Simulation summary

Q: What does vdW-DF3-opt1 give for a Sc<sub>6</sub>Sb<sub>5</sub>Te(0 1 0) slab (C2/m) (18.5 Å slab) (remark: doubtful: it includes the strain energy of another functional's geometry)?
A: The surface energy σ is 1.31 J m⁻².